Computed values

Within r²SCAN-D4//ωB97X-D3(BJ), the gas-phase DI channel e⁻ + NCl$_{2}$Br → 2e⁻ + NClBr⁺ + Cl (remark: not checked against measurements) is found to have a thermochemical onset at 0 K of 11.17 eV.

CH$_{3}$C(N)NC(CH$_{2}$)CHO* + O* -> CH$_{3}$C(N)NC(CH$_{2}$)CO* + OH* on Cu (111) was studied in harmonic transition-state theory on optB88-vdW//rev-vdW-DF2 (remark: the same calculation in rev-vdW-DF2 missed its lab check on barriers), where its log10 k$_{fwd}$ (s⁻¹ per site, unit coverages) at 200 °C equals 4.5, its log10 k$_{fwd}$ (s⁻¹ per site, unit coverages) at 300 °C equals 6.0, its log10 k$_{fwd}$ (s⁻¹ per site, unit coverages) at 400 °C equals 7.1 and its lg(k$_{rev}$/s⁻¹) at 300 °C, site-normalised, unit coverages equals 4.9.

an interfacial Si dangling bond (C₃ back-bonds) at nitrided SiO$_{2}$ on polar 4H-SiC (0.7 Å into the 4H-SiC from interface 1, the Si face, (0001), of 4H-SiC against nitrided SiO2, total charge 0, reaction: Si• + H2O → Si-OH + H) was studied in RPBE (remark: one path at one site in one model; the bonds that change differ from those named; not checked against measurements), where its formation energy of the initial state from the neutral dangling bond and gas-phase H$_{2}$O equals 0.37 eV, its energy at the top of the minimum-energy path relative to the unreacted neutral dangling bond and isolated H$_{2}$O equals 1.19 eV and its E$_{FS}$ − E(DB⁰) − E(H$_{2}$O, gas) equals 0.69 eV.

Within ωB97M-V//ωB97X-D3(BJ), the gas-phase dissociative electron attachment e⁻ + GeMe3(OH) → GeMe2(OH) + CH3⁻ (remark: not checked against measurements) is found to have a thermochemical onset at 0 K of 3.35 eV.

the aqueous cleavage of the Si-O bond of Si(OH)3-OSO2OH (a cluster model of SiO2 in sulfuric acid) by water (extra explicit H2O: 3, medium: pure water, mechanism: associative) was studied in PBE0-D3(BJ)/SMD//B3LYP-D4 (remark: this method missed its lab check), where its free energy of the pre-reaction complex with respect to the isolated reactants at 25 °C equals -45.9 kJ/mol, its Gibbs free energy of the first transition state (Si-O bond formation) relative to the separated reactants at 25 °C equals -19.2 kJ/mol, its ΔG(INT) vs. separated reactants (adduct, 25 °C) equals -22.5 kJ/mol, its Gibbs free energy of TS2 (Si–O bond cleavage with H transfer) relative to the separated reactants at 25 °C equals -5.3 kJ/mol and its G(product complex) − G(separated reactants) at 25 °C equals -54.1 kJ/mol.

the reaction ring-C6* → chain-C6* on Al-terminated Al3Ta(110) (chain-C6: a chain of bare carbon atoms, ring-C6: a ring of bare carbon atoms) was studied in optB88-vdW//rev-vdW-DF2 (remark: not checked against measurements), where its ΔE$_{rxn}$ (species adsorbed separately) equals -0.63 eV.

The reaction [C4H12NSi]* + MoCl5 → Cl* + [C4H12NSi]MoCl4* at a full inhibitor layer of (dimethylamino)trimethylsilane (bound by SiMe3(NMe2) → SiC4H12N* + CH3*; 0.9 per nm²) on bare amorphous Al2O3 (1.11 nm² cell) was studied in HSE06-D3(BJ)//r²SCAN+rVV10 (remark: not checked against measurements; from a constrained structure, not a true saddle; one patch of a glass that a learned potential made; the true top may be higher), where its E$_{TS}$ relative to the separated reactants equals 0.12 eV and its activation energy E$_{a}$ referenced to the adsorbed state equals 1.76 eV.

Within transition-state theory on optB88-vdW//r²SCAN+rVV10, the reaction Mo(CO)6 → Mo(CO)5* + CO* at a full inhibitor layer of benzaldehyde (bound by benzaldehyde → C7H5O* + ½ H2; 2.0 per nm²) on pristine W(110) (cell footprint 1.48 nm², gas pressure set to 10 Pa) (remark: not checked against measurements; from a constrained structure, not a true saddle; with estimated vibrations) is found to have a common logarithm of the net per-site reaction rate in s⁻¹ at 150 °C, competition from other reactions ignored of -4.2, a common logarithm of the net per-site reaction rate in s⁻¹ at 250 °C, competition from other reactions ignored of -3.9 and a common logarithm of the net per-site reaction rate in s⁻¹ at 350 °C, competition from other reactions ignored of -3.9.

A substitutional P impurity at the Si site (P$_{Si}$) in beta-silicon nitride [P6$_{3}$/m, No. 176] (charge -2, spin 1/2, about C1 symmetry, nucleus: Si with 4 N at 1.72 to 1.75 Å, 2.89 Å from the atom with the most spin, mean of 2 alike) was studied in DFT-HSE06 (remark: this charge is never the stable one; the isotropic part lacks core polarization), where its ²⁹Si principal hyperfine coupling constant (smallest in magnitude) equals -30.5 MHz, its intermediate-magnitude principal value of the ²⁹Si hyperfine tensor equals -31.0 MHz and its largest-magnitude principal value of the ²⁹Si hyperfine tensor equals -36.6 MHz.

H$_{2}$SO$_{4}$-mediated Si–O bond hydrolysis in Si(OSiH$_{3}$)F$_{2}$–OSiH$_{3}$ (SiO$_{2}$ cluster model) in water (3 additional explicit water molecules, 1 M preassociated etchant, associative pathway) was studied in ωB97M-V/C-PCM//B3LYP-D4 (remark: this method missed its lab check; the change with temperature is unreliable), where its log₁₀(k$_{TST}$/s⁻¹) per bond (80 °C, [preassociated etchant] = 1 M) equals 2.2 and its log₁₀(k$_{TST}$/s⁻¹) per bond (160 °C, [preassociated etchant] = 1 M) equals 2.2.

Within DFT-HSE06, Hg on Ga's site in β-Ga2O3 [C2/m] (in its lowest form at each charge) (remark: not checked against measurements) is found to have a trap level E$_{t}$ − E$_{v}$ (0/-1) of 1.62 eV, a pressure coefficient of ε(0/-1) − E$_{V}$ of 17 meV/GPa and a pressure coefficient of the (0/-1) transition level relative to the conduction band, as depth below the CBM of 30 meV/GPa.

Within RPBE ΔSCF on r²SCAN+rVV10 geometries, a C atom (bonded to 3 H and C) of intact adsorbed butanal on bare Mo(110) surface (coverage = 0.89/nm2) (remark: not checked against measurements; the hole is probably overscreened in this small cell) is found to have a core-level C 1s binding-energy shift (relative to C bonded to 3 H and C in gaseous butanal, after adding the adsorbate-free surface's work function) of -1.15 eV.

Within scalar-relativistic r²SCAN, a pair of neutral Tc and In atoms in vacuum (lowest-energy electronic state found) is found to have an ε$_{HOMO}$(R = 2.4 Å) of -4.04 eV.

Within PBE0-D3(BJ), the gas-phase reaction Ru(acac)2(CO)2 + NH3 → Ru(NH2)(acac)(CO)2 + Hacac (acac: acetylacetonato) is found to have a modulus of the imaginary harmonic frequency of the transition structure of 299 cm-1, a r‡(N···H), breaking of 1.651 Å, a r‡(Ru···O), breaking of 2.228 Å, a TS O-H bond distance (bond being made) of 1.051 Å and a TS Ru-N bond distance (bond being made) of 2.032 Å.

the gas-phase dissociative electron attachment e⁻ + SnCl3(NEt2) → SnCl2(NEt2) + Cl⁻ was studied in PBE0-D3(BJ)//ωB97X-D3(BJ) (remark: not checked against measurements), where its thermochemical onset at 0 K equals -0.30 eV.

a free-standing (0001) film of 4 cation layers cut from hexagonal (P-3m1) La2O3 (planes indexed in a 3.9 Å × 3.9 Å × 6.1 Å cell, no surface passivation, after in-plane cell relaxation, using pre-relaxation areas) was studied in r²SCAN+rVV10 (remark: not checked against measurements), where its average nearest-neighbour bond length in cation plane 1 counted inwards from the surface (mean of upper and lower faces) equals 2.407 Å and its average nearest-neighbour bond length in cation plane 2 counted inwards from the surface (mean of upper and lower faces) equals 2.430 Å.

An N atom (bonded to 1 H at 1.02 Å and 2 Si at 1.75 to 1.76 Å; 0.5 Å into the Si from the interface) in a stack of Si(001)–Si$_{3}$N$_{4}$ interface was studied in r²SCAN ΔSCF on HSE06 geometries (remark: atoms' shifts narrowly missed their lab check; one small model of the interface; includes this model's interface dipole), where its N 1s chemical shift from the average binding energy in the bulk-like region of the amorphous Si$_{3}$N$_{4}$ equals 0.06 eV.

the 9-cation-layer free-standing (210) slab of NaCl-type MgO (Fm-3m) (clean slab) was studied in r²SCAN+rVV10 (remark: the same calculation in HSE06 missed its lab check; the k-mesh can miss a band edge), where its IE from the bulk valence band edge (two-face mean) equals 5.64 eV.

the gas-phase dissociative electron attachment e⁻ + C4F10 → n-C4F9 + F⁻ (parent molecule: decafluorobutane) was studied in ωB97M-V//ωB97X-D3(BJ) (remark: not checked against measurements), where its thermochemical onset at 0 K equals 1.98 eV.

the gas-phase reaction Al(N(CH3)2)2(MeCp) → AlH(N(CH3)2)2 + cyclo[C(CH2)CHCHCHCH] was studied in transition-state theory on CCSD(T)//PBE0-D3(BJ) with Lindemann falloff (remark: the same calculation in ωB97M-V missed its lab check on main-group rates; a bond opens before this saddle, over an unknown barrier), where its log10 of the upper-bound first-order rate constant (s⁻¹) at 300 °C under 100 Pa of N$_{2}$ equals -5.7.

the gas-phase dissociation SnCl3(OSiMe3)⁺ → SnCl3⁺ + OSiMe3 was studied in ωB97M-V//ωB97X-D3(BJ) (remark: not checked against measurements), where its ΔE of dissociation at 0 K equals 3.23 eV.

Rh(CH$_{2}$CHCH$_{2}$)$_{3}$* + H* → Rh(CH$_{2}$CHCH$_{2}$)$_{2}$* + CH$_{3}$CHCH$_{2}$* on Rh(111) predosed to 5.1 H per nm² (simulation cell of 1.57 nm² in the surface plane) was studied in rev-vdW-DF2 (remark: this method missed its lab check on clean surfaces' barriers; a lower path, on which other bonds change too, may exist; only an estimate, as no saddle converged; the clean surface's cell may differ in width; the clean surface's value is doubtful), where its E$_{TS}$(covered) − E$_{TS}$(clean), both relative to the gas phase equals 0.07 eV.

Within r²SCAN ΔSCF on r²SCAN+rVV10 geometries, a C atom (bonded to H and 2 C; one of 5 alike) of intact adsorbed aniline on dehydrated a-SiO$_{2}$ (strained, exposed Si sites, 1.4 free OH nm⁻²) (coverage = 0.69/nm2) (remark: its lab check passed, but had no case like this; one small patch, and a learned potential made the glass; the surface is metastable, as it has a lower form) is found to have a C 1s core-electron binding energy (CEBE) from the adsorbate-free substrate's vacuum level on a scale anchored to one measured line of 290.68 eV.

a (111) superlattice of perovskite SrTiO3 and LaScO3 (3 and 1 cation planes in turn, stress-free, space group P1, pseudocubic axes a ≤ b ≤ c) was studied in r²SCAN+rVV10 (remark: this method missed its lab check; the cell is polar, so this may be a frozen ferroelectric's response; its symmetry isn't settled; omits the quantum motion that keeps real SrTiO3 non-polar), where its soft-mode frequency ω$_{s}$ in the a direction equals 151 cm-1, its soft TO mode frequency for E ∥ b equals 21 cm-1, its ω$_{soft}$ (E ∥ c) equals 176 cm-1, its soft-mode fraction of the ionic dielectric constant along a equals 0.29, its b-axis soft-mode contribution normalized to the b-axis ionic dielectric constant equals 0.12 and its relative contribution of the soft mode to the lattice dielectric constant along c equals 0.18.

Within scalar-relativistic r²SCAN, an isolated pair of neutral N atoms (lowest electronic state found, head-on collision, by centre-of-mass energy) (remark: not checked against measurements) is found to have a closest-approach distance at 1 eV of 0.828 Å, a closest-approach distance at 3 eV of 0.811 Å, a closest-approach distance at 10 eV of 0.763 Å, a closest-approach distance at 30 eV of 0.680 Å, a closest-approach distance at 100 eV of 0.543 Å and a closest-approach distance at 300 eV of 0.3855 Å.

a pair of neutral Be and Si atoms in vacuum (lowest-energy electronic state found) was studied in scalar-relativistic r²SCAN, where its splitting between the two lowest-energy electron configurations found (R = 1.1 Å) equals 0.16 eV, its splitting between the two lowest-energy electron configurations found (R = 1.2 Å) equals 0.40 eV, its splitting between the two lowest-energy electron configurations found (R = 1.3 Å) equals 0.71 eV, its splitting between the two lowest-energy electron configurations found (R = 1.4 Å) equals 0.12 eV, its splitting between the two lowest-energy electron configurations found (R = 1.5 Å) equals 0.33 eV and its splitting between the two lowest-energy electron configurations found (R = 1.6 Å) equals 0.70 eV.

Within PBE0-D3(BJ)//ωB97X-D3(BJ), gaseous NiF⁻ (triplet, anion of: nickel monofluoride) (remark: the singlet is spin-contaminated, so the true gap is probably about twice this; a ground state's spin is unsure) is found to have a relative electronic energy of the singlet (triplet = 0) of 0.27 eV.

the electron-attachment-induced fragmentation of vapor-phase IrCl₂(NH₂) into IrCl(NH₂)⁻ and neutral Cl was studied in CCSD(T)//ωB97X-D3(BJ) (remark: not checked against measurements), where its thermochemical onset at 0 K equals 0.92 eV.

Within ωB97M-V//ωB97X-D3(BJ), the gas-phase dissociative electron attachment e⁻ + Ir(EtCp)(CO) → Ir(CO) + EtCp⁻ (remark: not checked against measurements; a ground state's spin is unsure) is found to have a thermochemical onset at 0 K of 1.54 eV.

the reaction Pt(cyclo[CH2CH2CHCHCH2CHCHCH])* → Pt* + cyclo[CH2CH2CHCHCH2CHCHCH]* on Si-terminated PtSi(011) (axes b < a < c) was studied in optB88-vdW//rev-vdW-DF2 (remark: the same calculation in rev-vdW-DF2 missed its lab check; a much lower path may exist; no saddle, and the path may rise further), where its energy of the highest point on the proposed path relative to the adsorbed reactant equals 1.27 eV.

the gas-phase dissociation AlCl2(dmae) → AlCl2 + dmae (dmae: 2-dimethylaminoethoxo) was studied in B2GP-PLYP-D3(BJ)//ωB97X-D3(BJ) (remark: not checked against measurements), where its BDE(0 K) equals 6.27 eV.

Within DFT-r2SCAN, an O atom (bonded to 1 Ga and 3 Zn; 2.85 Å from the defect) at interstitial H (charge -1; as a hydroxyl; nearest metals Zn at 2.2 Å, Ga at 2.3 Å, Zn at 2.5 Å, Zn at 2.6 Å and Zn at 2.7 Å) in amorphous oxide of Ga and Zn in the atomic ratio 1:5 (remark: not checked against measurements; a learned potential made the glass; metals trap two of the electrons, and in HSE06 such forms are almost never as stable as charge +1; includes a lasting rearrangement of the glass; without the cell's charged background, about 0.2 eV higher per unit of positive charge; with the core hole its sign may differ) is found to have an O 1s XPS binding energy shift (initial-state approximation) referenced to the mean of all O sites in the defect-free film of -0.57 eV and an O 1s binding energy shift without final-state effects, relative to the same atom in the absence of the defect of -0.36 eV.